1. gaseous AlH(OEt), name: ethoxohydridoaluminium: binary-encounter-Bethe (BEB) theory on G0W0 levels//ωB97X-D3(BJ) (remark: not checked against measurements) electron energy at which the ionization cross section peaks 70 eV
2. H-terminated Ge(111) (one H per surface Ge atom), etch step (*Ge)3GeH + MeOH(g) → (*Ge)3Ge(OCH3) + H2(g) (MeOH replacing H), 1.25 nm² surface cell: transition-state theory on HSE06-D3(BJ)//r²SCAN+rVV10 with a ωB97M-V cluster correction (remark: r2SCAN+rVV10 missed its lab check on barriers) log10 of the rate of passage through the TS in s⁻¹ per free site from the gas-phase reactant at 1 Torr and 25 °C -25.0, log10 of the rate of passage through the TS in s⁻¹ per free site from the gas-phase reactant at 1 Torr and 250 °C -13.5, log10 of the rate of passage through the TS in s⁻¹ per free site from the gas-phase reactant at 1 Torr and 600 °C -7.1, log10 k (k in s⁻¹, reaction from the adsorbed state, 25 °C) -17.7, log10 k (k in s⁻¹, reaction from the adsorbed state, 250 °C) -5.2